r2SCAN+D3(BJ) gives inverse perovskite lithium barium fluoride (remark: doubtful: it includes the strain energy of another functional's geometry) a formation energy of -3.81 eV/atom. PET-MAD-S 1.6 (machine-learned potential) gives NbRuPtAl (space group P4mm) a formation energy of -0.70 eV/atom. revPBE predicts that Hf2TaWN2 (space group P4mm) has a formation energy of -0.34 eV/atom. r2SCAN predicts that AsAlNP (space group Pmm2) has a formation energy of -0.14 eV/atom.